Calculated properties

[SevenNet-l3i5 (machine-learned potential)] Y2Pd4In3 in P-3m1, #164: formation energy = -0.72 eV/atom
[MN15] C9H4Cl3IO in P-1, at 3 GPa: calculated energy band gap = 5.87 eV
[r2SCAN] AgC2N3 in Cmcm: calculated energy band gap = 3.31 eV
[PBEsol] Y2ScInN4 in Cmmm: lowest optical phonon frequency at Γ (imaginary shown as negative) = 87.99 1/cm
[PBEsol] Co3Ni4Pt in P2/m, #10: density of electronic states g(E) within roughly 0.2 eV on either side of the Fermi level = 1.045 states/eV per atom, spin polarisation of the electronic states near the Fermi level = -70.67 %, largest local magnetic moment (spin contribution) = 1.741 μB
[HSE06] NbGeO4 in I-4, #82: lowest optical phonon frequency at Γ (imaginary shown as negative) = 97.61 1/cm
[HSE06] ordered Sr0.5Ca0.5O in P-3m1, #164: calculated energy band gap = 4.62 eV
[r²SCAN+rVV10] ReSn3S2Se6 in P3m1, #156: formation energy = -0.33 eV/atom